RuAl (Pm-3m), I bound to the Al vacancy by r2SCAN+rVV10 on rescaled r2SCAN geometries (remark: not checked against measurements; the lowest interstitial has a host atom off its site, which may take a high barrier to reach; the small cell strains the interstitial, raising its energy; the lone vacancy reconstructs, with one Ru atom moved from its own site to a site of Al) -> base-10 logarithm of the number of vacancies per host atom needed to bind half of the iodine atoms at 100 °C -119.1, base-10 logarithm of the number of vacancies per host atom needed to bind half of the iodine atoms at 400 °C -65.1, base-10 logarithm of the number of vacancies per host atom needed to bind half of the iodine atoms at 800 °C -40.1